DFT results

Compound	Case	Method	Remark	Result
perovskite-type SrTiO3 in which hafnium replaces 1 of the titanium atoms in 4 formula units	(001) film at +2% biaxial strain, space group P1, pseudocubic axes a ≤ b, single domain at 0 K and fixed strain	LDA	the same calculation in r2SCAN+rVV10 missed its lab check; for one orientation of the dopants; the cell is polar, so this may be a frozen ferroelectric's response; omits the quantum motion that keeps real SrTiO3 non-polar	average static permittivity ⟨ε_s⟩ 72.6; total (electronic + ionic) out-of-plane dielectric constant 101; static dielectric constant along a 55.8; total (electronic + ionic) dielectric constant along b 60.9; static ε_r along c 101
polar orthorhombic (Pca21) HfO2 with Ca on 3.12% of the cation sites and compensating vacancies on 1.56% of the O sites	stress-free, one quasi-random Hf31CaO63 cell	r2SCAN	-	mean strain-clamped static permittivity, electronic plus ionic 21.5; static relative permittivity ε_r along the long axis a at constant strain 19.2; constant-strain static dielectric constant, b-axis component 23.0; static dielectric constant parallel to the polarization axis c at constant strain 22.5
polar Pca2₁ HfO2 with cation-site fractions of 6.25% Y and 6.25% Nb	(001) film at 0% biaxial strain, one quasi-random Hf28Y2Nb2O64 cell	LDA	not checked against measurements	mean strain-clamped static permittivity, electronic plus ionic 22.2; out-of-plane static dielectric constant at fixed strain 22.0; tr(ε_∞)/3 5.25; static relative permittivity ε_r along the long axis a at constant strain 19.9; constant-strain static dielectric constant, b-axis component 24.7; static dielectric constant parallel to the polarization axis c at constant strain 22.0
P42/nmc tetragonal Hf0.5Zr0.5O2, Y on 6.25% of cation sites, compensating O vacancies on 1.56% of O sites	clamped to the polar phase's (111) plane at +1% biaxial strain, in its own lowest orientation, one quasi-random Hf15Zr15Y2O63 cell	r2SCAN+rVV10	this method missed its lab check; the tetragonal cell is distorted, and is tetragonal only on average	mean strain-clamped static permittivity, electronic plus ionic 36.8; static ε^S_33 in the film frame, fourfold axis at ~55° to the film normal 30.1; minimum principal value of the static relative permittivity tensor at fixed strain 20.1; intermediate principal value of the clamped static dielectric tensor 37.0; largest principal static dielectric constant at fixed strain 53.4
polar orthorhombic (Pca21) HfO2 with Y on 6.25% of the cation sites and compensating vacancies on 1.56% of the O sites	stress-free, one quasi-random Hf30Y2O63 cell	LDA	-	mean strain-clamped static permittivity, electronic plus ionic 21.2; static relative permittivity ε_r along the long axis a at constant strain 18.9; constant-strain static dielectric constant, b-axis component 22.9; static dielectric constant parallel to the polarization axis c at constant strain 21.8
Ti-substituted Hf0.5Zr0.5O2 (monoclinic, P21/c) with a Ti cation fraction of 12.5%	clamped to the polar phase's (111) plane at 0% biaxial strain, in its own lowest orientation, one quasi-random Hf14Zr14Ti4O64 cell	r2SCAN+rVV10	not checked against measurements; the monoclinic phase is strongly distorted	mean strain-clamped static permittivity, electronic plus ionic 28.6; clamped static ε_⊥, with the long axis at approx. 55° and the twofold axis at approx. 55° to the film normal and the normal within its acute angle 25.4; tr(ε_∞)/3 4.91; minimum principal value of the static relative permittivity tensor at fixed strain 17.6; intermediate principal value of the clamped static dielectric tensor 28.9; largest principal static dielectric constant at fixed strain 39.5
SrTiO3 with the perovskite structure	(001) film clamped to the lattice of BaSnO3, space group Ima2, pseudocubic axes a ≤ b, single domain at 0 K and fixed strain	PBEsol	the same calculation in r2SCAN+rVV10 missed its lab check; the cell is polar, so this may be a frozen ferroelectric's response; omits the quantum motion that keeps real SrTiO3 non-polar	average static permittivity ⟨ε_s⟩ 32.6; total (electronic + ionic) out-of-plane dielectric constant 38.8; static dielectric constant along a 29.5; total (electronic + ionic) dielectric constant along b 29.6; static ε_r along c 38.8
tetragonal (P42/nmc) ZrO2 with Ca on 3.12% of the cation sites and compensating vacancies on 1.56% of the O sites	clamped to the polar phase's (001) plane at -3% biaxial strain, in its own lowest orientation, one quasi-random Zr31CaO63 cell	r2SCAN+rVV10	this method missed its lab check	mean strain-clamped static permittivity, electronic plus ionic 36.9; zero-frequency relative permittivity along the film normal at constant strain, with the tetrad axis parallel to the normal 19.0; minimum principal value of the static relative permittivity tensor at fixed strain 19.0; intermediate principal value of the clamped static dielectric tensor 41.2; largest principal static dielectric constant at fixed strain 50.5